{"formula": "MoCo3", "sg": "P4/mmm", "xc": "DFT (PBEsol)", "theoretical band gap [eV]": 0.00}
{"formula": "Ta5Al", "sg": "Cmmm", "case": "+2.25% uniaxial strain along [010], other dimensions held", "xc": "DFT (LDA)", "theoretical band gap [eV]": 0.00}
{"formula": "Y3HfO", "sg": "Pm-3m", "xc": "DFT (PBEsol)", "E_form [eV atom⁻¹]": -1.11}
{"formula": "NbSnTe4", "sg": "C2/m", "xc": "PET-MAD-S 1.6 (machine-learned potential)", "remark": "doubtful: it includes the strain energy of another functional's geometry", "E_form [eV atom⁻¹]": -0.33}